Calculated properties

formula & theory & remark & k$_{min}$(300 K) in the Cahill-Pohl model [W/mK] & Cahill-Pohl minimum thermal conductivity at high temperature [W/mK] & compressional wave velocity [km s⁻¹] & shear wave velocity [km s⁻¹] \\
\hline
amorphous Ag11Te89 & r2SCAN+rVV10 & a learned potential made the glass; its conductivities tend to be high & 0.26 & 0.26 & 2.38 & 1.24 \\
Sn$_{20.1}$Al$_{14}$In$_{1.8}$O$_{64}$ glass & r2SCAN+rVV10 & a learned potential made the glass & 1.1 & 1.3 & 5.95 & 3.20 \\